Formula  Space group  Functional  Result
cesium indium vanadium iodide Cs2InVI6  C2/m  r2SCAN+U+rVV10  average atomic basin volume of cesium from Bader analysis 42.7 Å3; average atomic basin volume of indium from Bader analysis 26.0 Å3; average atomic basin volume of vanadium from Bader analysis 12.0 Å3; average atomic basin volume of iodine from Bader analysis 50.1 Å3
Sr2InNbO6  C2/m  r²SCAN  shortest Nb–O distance 1.99 Å; shortest In–O distance 2.15 Å; shortest Sr–O distance 2.50 Å
Na4Sr2SiP4  Cc  r2SCAN with spin–orbit coupling  spin splitting of the valence band 14 meV; spin splitting of the conduction band 0.00 meV
SrY2In2  P4/mbm  r²SCAN  d ln M/d ln V 0.53; K 46.5 GPa
strontium manganese vanadium oxide SrMn2V2O8  I41cd  r2SCAN+U  hydrostatic pressure coefficient of the energy gap -50.3 meV/GPa; calculated V(dE_g/dV) 4.12 eV; calculated derivative of the smallest direct gap with respect to ln V 4.02 eV; d ln M/d ln V 0.12; K 81.9 GPa
ScMnB4  Pbam  r²SCAN  Sc-site V_zz -1.16 ×10²¹ V/m²; η_Q(Sc) 0.04; size of the Sc NMR quadrupolar coupling C_Q 6.16 MHz; highest NQR transition frequency for Sc 1.32 MHz; Mn-site V_zz 5.27 ×10²¹ V/m²; η_Q(Mn) 0.53
La3Ir2B2N3  I4/mmm  r²SCAN  Drude plasma energy ħΩ_p 3.14 eV; root mean square (RMS) electron velocity on the Fermi surface 4.82 ×10⁵ m/s; ρ_0λ product 25.3 ×10⁻¹⁶ Ω m²; lowest free-carrier plasma energy 2.42 eV; max. plasma freq. 3.45 eV; ρλ product along the best axis 20.4 ×10⁻¹⁶ Ω m²
palladium chromium telluride PdCrTe6  P-1  r2SCAN+rVV10  density of states at the Fermi level 0.39 per eV per atom
intermetallic Y6CoBi2  P-62m  r2SCAN+rVV10  average net Bader charge per Y atom 1.21 e; average net Bader charge per Co atom -3.07 e; average net Bader charge per Bi atom -2.09 e
C12H25NO13  P1  r2SCAN+rVV10  effective mass of holes in a direction inclined at 8° to [1−10] 3.6 m0; effective mass of holes in a direction inclined at 2° to [110] 14 m0; hole effective mass perpendicular to the ab plane 31 m0
Rb2PuSi3O9  P63/m  r²SCAN  formation energy -2.99 eV atom⁻¹
delafossite AgCoO2  R-3m  r2SCAN+U  distance to the convex hull 0.0 meV per atom; density 7.57 g/cm3
Rh6SiB2  Immm  r²SCAN  real part of the relative permittivity at 633 nm 0.42; ε_2 at 633 nm 25
yttrium copper sulfide YCuS2  P3m1  r2SCAN with spin–orbit coupling  spin splitting of the valence band 0.00 meV; spin splitting of the conduction band 0.00 meV; linear spin-splitting coefficient of the conduction band 0.06 eV Å
intermetallic MnNi7  Fm-3m  r²SCAN  modulus of rigidity 102 GPa; modulus of elasticity 263 GPa; transverse contraction ratio 0.29; density 8.92 g/cm3; K 204 GPa; A^U 0.94
intermetallic TiVAl6  P4/mmm  r²SCAN  Drude plasma energy ħΩ_p 2.56 eV; root mean square (RMS) electron velocity on the Fermi surface 3.36 ×10⁵ m/s; ρ_0λ product 27.8 ×10⁻¹⁶ Ω m²; lowest free-carrier plasma energy 2.20 eV; max. plasma freq. 2.72 eV; ρλ product along the best axis 25.6 ×10⁻¹⁶ Ω m²
YbBO3  R-3c  r²SCAN  B-site V_zz 2.72 ×10²¹ V/m²; η_Q(B) 0.00; size of the B NMR quadrupolar coupling C_Q 2.67 MHz; highest NQR transition frequency for B 1.34 MHz; O-site V_zz -5.33 ×10²¹ V/m²; η_Q(O) 0.97
iron nickel antimonide Fe3NiSb12  R-3  r²SCAN  atomic volume 23.9 Å³ per atom
La4GeP2  Cmcm  r2SCAN+rVV10  Ge-site V_zz -6.77 ×10²¹ V/m²; η_Q(Ge) 0.58; size of the Ge NMR quadrupolar coupling C_Q 32.1 MHz; highest NQR transition frequency for Ge 5.20 MHz; P-site V_zz 0.24 ×10²¹ V/m²; η_Q(P) 0.55
Rb2Yb2SbP  P4mm  r2SCAN+rVV10  average atomic basin volume of rubidium from Bader analysis 33.3 Å3; average atomic basin volume of ytterbium from Bader analysis 20.3 Å3; average atomic basin volume of antimony from Bader analysis 57.6 Å3; average atomic basin volume of phosphorus from Bader analysis 48.0 Å3
intermetallic Pd2In  Pnma  r²SCAN  bulk modulus B 146 GPa
ScHf2Zr  R3m  r²SCAN  volume-normalized absorption cross section of a small nanosphere in water (400–700 nm) 17 μm²/μm³; volume-normalized absorption cross section of a small nanosphere in water (700–1350 nm) 5.2 μm²/μm³
intermetallic ScPtGa4  Cmcm  r²SCAN  average atomic basin volume of scandium from Bader analysis 12.2 Å3; average atomic basin volume of platinum from Bader analysis 23.1 Å3; average atomic basin volume of gallium from Bader analysis 17.0 Å3
palladium vanadium selenide Pd2VSe6  C2/m  r2SCAN+rVV10  V-site V_zz -5.55 ×10²¹ V/m²; η_Q(V) 0.03; size of the V NMR quadrupolar coupling C_Q 6.98 MHz; highest NQR transition frequency for V 1.50 MHz